r²SCAN+rVV10 predicts that Hf(OMe)4 adsorbed on bare TiN(100) (coverage 0.86 per nm², intact) has a closest bonding distance of adsorbate O to surface Ti of 2.21 Å, a closest bonding distance of adsorbate Hf to surface N of 1.98 Å, a largest Δr(Hf–O) upon adsorption of 0.148 Å and a largest Δr(C–O) upon adsorption of 0.019 Å.